Simulation summary

When a substitutional silicon impurity at the phosphorus site (Si_P) (site 2 of 2) in In3P2As (P3m1) (1/8 substitution) is calculated with PBEsol (remark: doubtful), the total spin moment m_s of the cell is 0.136 Bohr magnetons and the highest spin moment of any atom is 0.016 Bohr magnetons.
We ran PBE on a substitutional indium impurity at the mercury site (In_Hg) in HgMnTe2 (P-4m2) (1/8 substitution) (remark: doubtful) and found that its total spin moment m_s of the cell is 0.001 Bohr magnetons and its highest spin moment of any atom is 4.078 Bohr magnetons.
When a substitutional gallium impurity at the silicon site (Ga_Si) in thortveitite-type YDS (dopant: Ga, 12.5%) is calculated with r2SCAN, the total spin moment m_s of the cell is 1 Bohr magnetons and the highest spin moment of any atom is 0.559 Bohr magnetons.
When a neutral missing titanium atom (V_Ti) (site 1 of 2) in ordered Ba0.5Sr0.5TiO3 (R3m) (supercell of 30 atoms) is calculated with PBEsol, the total spin moment m_s of the cell is 4 Bohr magnetons.
We ran PBE on C substituting for P in Ca3PCl3 (Pm-3m) (1 in 4) and found that its total spin moment m_s of the cell is 0.997 Bohr magnetons and its highest spin moment of any atom is 0.277 Bohr magnetons.
When a substitutional carbon impurity at the nitrogen site (C_N) (site 1 of 2) in β-trisilicon tetranitride (P63/m) (1/16 substitution) is calculated with PBEsol, the total spin moment m_s of the cell is 1 Bohr magnetons and the highest spin moment of any atom is 0.373 Bohr magnetons.
When a substitutional silicon impurity at the aluminum site (Si_Al) (site 2 of 2) in ordered Ga0.75Al0.25Te0.125Se0.875 (P3m1) (dopant: Si, 25%) is calculated with PBE+D3(BJ) (remark: doubtful), the total spin moment m_s of the cell is 0.199 Bohr magnetons and the highest spin moment of any atom is 0.020 Bohr magnetons.
When a substitutional nitrogen impurity at the selenium site (N_Se) (site 1 of 3) in nevskite (bismuth monoselenide) (P-3m1) (1/18 substitution) is calculated with LDA (remark: doubtful), the total spin moment m_s of the cell is 0.001 Bohr magnetons and the highest spin moment of any atom is 0.000 Bohr magnetons.
When a substitutional tantalum impurity at the zirconium site (Ta_Zr) in ordered Hf0.5Zr0.5O2 (Pban) (1/4 substitution) is calculated with PBEsol, the total spin moment m_s of the cell is 0.968 Bohr magnetons.
We ran WC on a neutral Ga-on-As antisite in Ga4SbAs3 (P-43m) (32-atom cell) (remark: doubtful) and found that its total spin moment m_s of the cell is 0.126 Bohr magnetons and its highest spin moment of any atom is 0.026 Bohr magnetons.
When a substitutional lithium impurity at the beryllium site (Li_Be) in quartz-type beryllium difluoride (P3121) (dopant: Li, 16.7%) is calculated with PBEsol, the total spin moment m_s of the cell is 1 Bohr magnetons and the highest spin moment of any atom is 0.193 Bohr magnetons.
We ran LDA on a neutral Zn vacancy (site 2 of 2) in MgZn2Te3 (P-4m2) (24-atom cell) (remark: doubtful) and found that its total spin moment m_s of the cell is 0.293 Bohr magnetons and its highest spin moment of any atom is 0.073 Bohr magnetons.